Compound	Symmetry	System	Method	Remark	Result
RhRuHf2	Fm-3m	neutral hydrogen interstitial, 32-atom simulation cell, with respect to the elemental phases	r2SCAN	-	formation energy 0.2 eV
M-type TaTbO4	-	(010)-oriented surface, 5.5 Å thick film	r2SCAN	doubtful: the cell isn't fully relaxed	ionization energy 5.8 eV